Simulation summary

formula & space group & method & result \\
\hline
Sr2PdAlO6 & I4/m & r2SCAN & magnetic moment at the Pd site 0.24 μ_B \\
triclinic C3H8N10O4 & P-1 & r2SCAN+rVV10 & N 2p orbital occupancy per atom 3.2; occupied N 2p band center relative to the valence band maximum -4.73 eV \\
Rb6OSe2 & P-3m1 & r2SCAN+rVV10 & effective mass of holes in the a–b plane 25 m₀; hole effective mass along the c axis 22 m₀ \\
orthorhombic molybdenum dioxydifluoride & Cmcm & r2SCAN+rVV10 & absolute value of the nuclear quadrupole coupling constant of oxygen 1.42 MHz; max. NQR freq. (O) 0.422 MHz; electric field gradient Vzz at F 9.49 ×10²¹ V/m²; F quadrupolar asymmetry parameter ηQ 0.04 \\
hexagonal Ni2AsSe2 & P6_3/mmc & r2SCAN+rVV10 & absolute value of the nuclear quadrupole coupling constant of arsenic 87.1 MHz; max. NQR freq. (As) 43.5 MHz; electric field gradient Vzz at Se 1.41 ×10²¹ V/m²; Se quadrupolar asymmetry parameter ηQ 0.00 \\
Ca3Ni2Si4O14 & C2/c & r2SCAN+U & elastic constant C44 23.8 GPa; elastic constant C55 65.9 GPa; elastic constant C66 45.6 GPa; elastic constant C15 6.6 GPa; elastic constant C25 15.6 GPa; elastic constant C35 2.7 GPa \\
triclinic C10H9IO2S & P-1 & r2SCAN+rVV10 & S 3p orbital occupancy per atom 2.8; occupied S 3p band center relative to the valence band maximum -4.89 eV; I 5p orbital occupancy per atom 4.9; occupied I 5p band center relative to the valence band maximum -1.52 eV \\
orthorhombic Rb2K2F5 & Cmce & r2SCAN & worst-axis ρ0λ 189 ×10⁻¹⁶ Ω m²; current spin polarization -100 % \\